{"formula": "clean monoclinic ZrO2(-111) surface", "case": "surface Zr atom (bonded to 6 O, and to Cl of the adsorbate; 1.3 Å below the adsorbate-free surface's top heavy atom; one of 2 alike) beside reacted SiH3Cl (split into SiH3 (on O) and Cl (on Zr)), adsorbed at an areal density of 0.75/nm²", "xc": "r²SCAN+rVV10", "remark": "other products may be lower", "minimum Zr–O bond length [Å]": 2.06, "largest bond length d(Zr–O) [Å]": 2.22, "zirconium–chlorine bond distance to the adsorbate [Å]": 2.59}